Si in P63/mmc, S on Si's site at the I3 (T2) stacking fault on (0001), charge 0 by HSE06 on r²SCAN geometries (VASP) (remark: not checked against measurements) -> ΔE<sub>seg</sub> (site adjacent to the fault plane, nearest position, negative = segregation favored) 0.118 eV, segregation energy at the lowest-energy site near the fault (negative = bound) -0.008 eV
reaction Ru(C2H5)Cp(CO)2(g) + 16/3 O3(g) → Ru(s) + 9 CO2(g) + 5 H2(g) by RPBE//rev-vdW-DF2 (remark: this method missed its lab check, putting depositions too far uphill) -> reaction energy (electronic) -39.60 eV, free energy of reaction, ΔG<sub>r</sub>, at 200 °C and a partial pressure of 1 bar for each gas -44.66 eV, free energy of reaction, ΔG<sub>r</sub>, at 300 °C and a partial pressure of 1 bar for each gas -45.58 eV, free energy of reaction, ΔG<sub>r</sub>, at 400 °C and a partial pressure of 1 bar for each gas -46.50 eV
monoclinic (P21/c) HfO2 with In on 18.8% of the cation sites and compensating vacancies on 4.69% of the O sites, stress-free, one quasi-random Hf26In6O61 cell by DFT-LDA -> mean static relative permittivity at constant strain 16.3, lowest principal clamped static permittivity ε^S 14.0, ε<sub>2</sub>^S (static, ε<sub>1</sub>^S ≤ ε<sub>2</sub>^S ≤ ε<sub>3</sub>^S, principal values) 16.8, largest principal static relative permittivity ε^S 18.1
amorphous indium zinc oxide with an atomic In:Zn ratio of 1:3, O atom (bonded to 1 In and 3 Zn; 3.77 Å from the defect) at interstitial H (charge -1; as H on metal; nearest metals Zn at 1.6 Å, Zn at 1.9 Å, In at 2.9 Å, Zn at 3.0 Å and Zn at 3.0 Å) by r2SCAN meta-GGA (remark: such values missed their lab check; a learned potential made the glass; usually not the lowest form at this charge) -> oxygen-17 quadrupolar coupling C_Q 2.09 MHz, quadrupole asymmetry parameter η 0.68
GaInZnO<sub>4</sub> in R3m, Hf<sub>In</sub> by r2SCAN meta-GGA -> d<sub>NN</sub>(Hf–O) at q = +1 2.09 Å, magnitude of the Hf displacement from its lattice site for defect charge +1 0.23 Å
Ruddlesden-Popper Sr<sub>3</sub>Ti<sub>2</sub>O<sub>7</sub> with 4 Sr replaced by Ba per 2 formula units, lowest arrangement found, stress-free, space group Fmm2 by r²SCAN+rVV10 (remark: not checked against measurements) -> proportion of the valence band edge derived from oxygen states 0.97, normalised weight w_Ti at the conduction band edge 0.93, normalised weight w_O at the conduction band edge 0.05
bare Pt(111) surface, reaction Mo(MeCp)(CO)2(NO) → Mo(MeCp)(CO)2* + NO* (Mo(MeCp)(CO)2(NO) = dicarbonyl(methylcyclopentadienyl)(nitrosyl)molybdenum), in-plane cell area 1.07 nm² by r²SCAN+rVV10 (remark: its electronic state is in doubt) -> Bader charge of the reacting Pt atom at the transition state 0.20 e, Bader charge of the reacting Mo atom at the transition state 1.46 e, Bader charge of the reacting N atom at the transition state 0.17 e
α-cristobalite SiO2(101) with 4.9 single silanols per nm², Hf atom (in C12H30HfN3; bonded to 3 N, and to 2 O of the surface) of the adsorbed product of the step O-H* + Hf(NEt2)4 → O-Hf(NEt2)3* + HNEt2, coverage 0.61 per nm² by r²SCAN ΔSCF on r²SCAN+rVV10 geometries (remark: not checked against measurements; the product may have lower forms; less sure for a transition metal in a compound) -> core-level Hf 4f7/2 binding-energy shift (relative to Hf bonded to 4 N in gaseous Hf(NEt2)4) 0.82 eV, initial-state part of the Hf 4f7/2 shift (relative to Hf bonded to 4 N in gaseous Hf(NEt2)4) 1.23 eV, final-state (screening) part of the Hf 4f7/2 shift (relative to Hf bonded to 4 N in gaseous Hf(NEt2)4) -0.41 eV
the aqueous cleavage of the Si-Si bond of SiH2-SiH2 in the ring SiH2(SiH2)3 (a cluster model of amorphous silicon) by water, 3 further explicit waters, in pure water, direct path with no adduct by PBE0-D3(BJ)/SMD//B3LYP-D4 (remark: this method missed its lab check) -> ΔG<sub>RC</sub> relative to isolated reactants (T = 25 °C) 24.1 kJ/mol, first-step activation free energy measured from the separated reactants (Si–O formation with Si–Si scission and H transfer, 25 °C) 93.7 kJ/mol, G(intermediate) − G(separated reactants) at 25 °C (bond broken, new group on the center) 56.5 kJ/mol, Gibbs free energy of TS2 (2 H transfers) relative to the separated reactants at 25 °C 54.8 kJ/mol, ΔG of the product complex vs. separated reactants (25 °C) -78.7 kJ/mol
Ge on Ga's site in free-standing monolayer GaTe by HSE06 hybrid DFT (remark: a lower bound, as the guest's own compounds aren't counted; not checked against measurements) -> E<sub>f</sub> (q = 0, Ga-rich, μ_Ge = μ(diamond-structure Ge)) 1.66 eV, E<sub>f</sub> (q = 0, Te-rich, μ_Ge = μ(diamond-structure Ge)) 0.73 eV
gas-phase dissociation GeHMe2Cl⁺ → GeHMe2 + Cl⁺ by ωB97M-V//ωB97X-D3(BJ) (remark: not checked against measurements) -> 0 K dissociation energy 7.54 eV
thermal ALD of Mo on Mo(111) from Mo((CH3)3CN)2(N(CH3)2)2, then H2O, doses: 10 Pa for 2 s then 100 Pa for 10 s, with 5 s purges by a mean-field microkinetic model on optB88-vdW//rev-vdW-DF2 (worse than guessing on published processes) (remark: this model missed its lab check; the model has no sink for the precursor's carbon, so any that stays limits growth; saturation is unsure, as dense layers rebuild the surface) -> T<sub>min</sub> of the ALD window (scan range 50–400 °C) 375 °C
[TaF(OH)<sub>4</sub>(H<sub>2</sub>O)](aq), octahedrally coordinated, singlet spin state by B3LYP-D4/C-PCM with no outer waters -> O–H bond length of the H with the most positive partial charge 0.972 Å, ZPE correction 204.1 kJ/mol, CN_Ta 6
SiH<sub>3</sub>SiH<sub>2</sub>SiH<sub>2</sub>* decomposition to SiH<sub>2</sub>SiH<sub>2</sub>* + SiH<sub>3</sub>* on an Si-terminated IrSi(011) slab with axes labelled so that b < a < c by r²SCAN+rVV10//rev-vdW-DF2 (remark: not checked against measurements; an adsorbate has partly split; a pose with a barely broken bond is lower) -> reaction energy with each species adsorbed separately -1.23 eV
ordered Hf<sub>0.5</sub>Zr<sub>0.5</sub>O<sub>2</sub> in Pc, Cu<sub>Hf</sub>, polar orthorhombic phase, Hf and Zr in alternate (001) planes, charge -2, spin 1/2, about C1 symmetry, nucleus: O with 1 Cu at 1.99 Å, 1 Hf at 2.08 Å and 1 Zr at 2.09 Å, 1.99 Å from the atom with the most spin, mean of 2 alike by PBEsol on HSE06 geometries -> isotropic hyperfine interaction with the oxygen-17 nucleus -37.8 MHz, anisotropic ¹⁷O hyperfine coupling constant b (A∥ = a + 2b) -15.1 MHz, Voronoi atomic spin population ρ 0.095 electrons
amorphous Si3N4 with 4.3 NH2 and 4.3 NH per nm², reaction [C2H3O2]* + RuCpEt(CO)2 → [C2H3O2]Ru(C5H5)Et(CO)* + CO (RuCpEt(CO)2 = dicarbonyl(cyclopentadienyl)(ethyl)ruthenium) at a full inhibitor layer of acetic acid (bound by AcOH + NH2* → C2H3O2* + NH3; 4.3 per nm²), 1.16 nm² cell, gas at 10 Pa by transition-state theory on rev-vdW-DF2//r²SCAN+rVV10 (remark: not checked against measurements; from a constrained structure, not a true saddle; its edge-sharing tetrahedra may be unusually reactive; one patch of a glass that a learned potential made; the slab has a lower form; with estimated vibrations) -> log10 of the first-order rate constant for reaction of the adsorbed species, in s⁻¹, at 250 °C -10.6
Zn and Ti co-doped wurtzite Al<sub>0.67</sub>Sc<sub>0.33</sub>N (4.17% and 4.17% of cation sites, respectively), σ = 0, single SQS configuration, Al<sub>28</sub>Sc<sub>16</sub>Ti<sub>2</sub>Zn<sub>2</sub>N<sub>48</sub> by HSE06 hybrid DFT -> static dielectric constant perpendicular to c at fixed strain 9.65, κ<sub>33</sub> (static, fixed strain) 13.86
CH<sub>2</sub>CHC(ads) → CHCHC(ads) + H(ads) on Al-terminated RuAl(100) by RPBE//rev-vdW-DF2 -> barrier height from the adsorbed reactant to the transition state 1.34 eV
clean GaAs(111)B-2×2, neutral In atom on Ga's site, 1.66 nm² cell by r²SCAN+rVV10 (remark: this method missed its lab check) -> ΔE<sub>seg</sub> from layer 6 to layer 2, negative when the atom prefers layer 2 -0.19 eV, fourth-layer segregation energy, referenced to the sixth layer, negative if favourable -0.07 eV
CHCHCHCC* fragmentation step giving CHCHCH* + C2* on a NiSi(111) slab with an Ni/Si mixed termination by harmonic transition-state theory on optB88-vdW//rev-vdW-DF2 (remark: the same calculation in rev-vdW-DF2 missed its lab check on barriers) -> lg(k<sub>fwd</sub>/s⁻¹) at 200 °C -3.2, lg(k<sub>fwd</sub>/s⁻¹) at 300 °C -0.4, lg(k<sub>fwd</sub>/s⁻¹) at 400 °C 1.6, log10(k<sub>rev</sub>/s⁻¹) at 300 °C, per site at unit coverages -0.7
non-polar orthorhombic (Pbcn) HfO2 with N on 3.12% of the anion sites and compensating vacancies on 1.56% of the O sites, fully relaxed Hf<sub>32</sub>O<sub>61</sub>N<sub>2</sub> supercell by HSE06 on r²SCAN+rVV10 geometries (remark: not checked against measurements) -> calculated bandgap (counting any defect levels) 4.5 eV
the aqueous reaction CH3C(O)OOH + SiH(SiH3)(OSiH3)2 → CH3COOH + Si(OH)(SiH3)(OSiH3)2, undissociated molecules at 1 mol/L in pure water, no explicit solvent by ωB97M-V/SMD//B3LYP-D4 (remark: checked against only a few measurements) -> G(products) − G(reactants) at 25 °C -452.6 kJ/mol, Δ<sub>r</sub>E (electronic) -462.7 kJ/mol
amorphous In-Ga-Zn oxide (In:Ga:Zn = 3:1:2), O atom (bonded to 2 Ga and 1 Zn; 3.98 Å from the defect) at an O vacancy (charge 0; the missing O was bonded to 1 In, 1 Ga and 2 Zn; nearest metals Ga at 1.7 Å, In at 1.9 Å, Zn at 2.4 Å, Zn at 2.9 Å and Zn at 2.9 Å) by HSE06 on r²SCAN geometries (remark: such values missed their lab check; a learned potential made the glass; includes a lasting rearrangement of the glass) -> oxygen-17 quadrupolar coupling C_Q 5.75 MHz
reaction Co(EtCp)2* + O* → Co(cyclo[C(CHCH3)CHCHCHCH])(EtCp)* + OH* on Co(0001) by harmonic transition-state theory on r²SCAN+rVV10//rev-vdW-DF2 (remark: the same calculation in rev-vdW-DF2 missed its lab check on barriers; no saddle, and the path may rise further) -> log10 of the site-normalized forward rate constant in s⁻¹ at unit coverages, 200 °C 5.6, log10 of the site-normalized forward rate constant in s⁻¹ at unit coverages, 300 °C 6.8, log10 of the site-normalized forward rate constant in s⁻¹ at unit coverages, 400 °C 7.7